First-principles data

film of GaP(111)B on hexagonal Si$_3$N$_4$(0001); r2SCAN+rVV10; work of separation: 2.46 J/m²; shortest distance across: 2.05 Å; interface dipole: -0.623 eV